Crystal & Space group & Case & Method & Remark & Result \\
\hline
isolated Ag adatom at the B-type step (triangular microfacet) on Al(111) & - & - & transition-state theory on PBEsol with r2SCAN+rVV10's prefactor & the same calculation in r2SCAN+rVV10 missed its lab check on barriers; only a scale, as the barrier is under 3 kT & rate per path of hopping on the terrace (25 °C) 1.8e+11 s⁻¹; rate per path of hopping on the terrace (100 °C) 2.7e+11 s⁻¹; rate per path of hopping on the terrace (250 °C) 4.3e+11 s⁻¹; rate per path of hopping on the terrace (400 °C) 5.7e+11 s⁻¹ \\
C occupying one Si site near the interface between (112̄0)-oriented 4H-SiC and its SiO₂ overlayer & - & 0.6 Å from interface 2 in a-SiO₂, coordinated by 1 C and 3 O & DFT-HSE06 & one site in one model; this method missed its lab check; includes rebonding & mass-weighted displacement ΔQ between the charge states (+2/0) 6.7 amu^½ Å \\
the gas-phase oxidative addition WCp2 + GeH4 → WH(GeH3)Cp2 & - & - & transition-state theory with Eckart tunneling on ωB97M-V//ωB97X-D3(BJ) & this method missed its lab check on rates; spin-contaminated; needs a change of spin, so may be far slower; another path, which needs no crossing of spins, may set the rate; may be far slower at low pressure; strong spin-orbit coupling is left out & log10 of the rate constant in cm³ molecule⁻¹ s⁻¹ (100 °C, singlet path, high-pressure limit) -16.8; log10 of the rate constant in cm³ molecule⁻¹ s⁻¹ (200 °C, singlet path, high-pressure limit) -15.9; log10 of the rate constant in cm³ molecule⁻¹ s⁻¹ (300 °C, singlet path, high-pressure limit) -15.3; log10 of the rate constant in cm³ molecule⁻¹ s⁻¹ (400 °C, singlet path, high-pressure limit) -14.9 \\
initially bare amorphous InGaZnO₄, then with 1.7 HBr per nm² added & - & recoil ejection of Br from the surface, 4.917 eV primary knock-on atom Br, 0.52 Å deeper than the outermost atom, 1 Br–Ga bond to the slab, directed along the normal toward vacuum, 1.16 nm² cell, 0 K, one simulation & r2SCAN molecular dynamics & a learned potential made the glass & force pulling the Br back (at 176.8 fs) 0.18 eV/Å \\
Ti3SiC2 & P63/mmc & Mn on Ti's site, the lowest of the inequivalent sites & PBEsol on r2SCAN geometries & - & magnetic moment of Mn 1.72 μB \\
alpha-Al₂O₃ & - & complex formed by a Ca dopant on an Al site and a Ga dopant on an Al site (CaAl–GaAl), net charge -1 e & DFT-r2SCAN & such values missed their lab check & initial-state O 1s binding-energy shift from the perfect crystal (one atom 1.4 Å from the defect's centre) -1.13 eV; initial-state O 1s binding-energy shift from the perfect crystal (one atom 1.5 Å from the defect's centre) -0.74 eV; initial-state O 1s binding-energy shift from the perfect crystal (one atom 2.3 Å from the defect's centre) -0.32 eV; initial-state O 1s binding-energy shift from the perfect crystal (one atom 2.5 Å from the defect's centre) -0.97 eV; initial-state O 1s binding-energy shift from the perfect crystal (one atom 2.6 Å from the defect's centre) -0.14 eV; initial-state O 1s binding-energy shift from the perfect crystal (one atom 2.7 Å from the defect's centre) -1.17 eV \\
GaMe3 adsorbed on fluorinated monoclinic ZrO2(001), with 7.5 bridging F per nm² & - & adsorbed as the whole molecule, 0.93 per square nanometre & r2SCAN+rVV10 & not checked against measurements & adsorption energy (negative if bound) -1.06 eV \\
the reaction Si2Cl6* → 2 SiCl3* on Si-terminated tetragonal MoSi2(112) precovered with 16.9 Si per nm² & - & 1.24 nm² cell & harmonic transition-state theory on RPBE//rev-vdW-DF2 & the layer has a lower arrangement that the search missed; the surface itself rearranges; counts from the reactant's rearranged layer; a lower path, on which other bonds change too, may exist; DFT didn't follow the whole path; may be too fast, as any rise to the separated fragments isn't counted & log10 of the reaction probability per collision from the gas (300 °C) -18.9 \\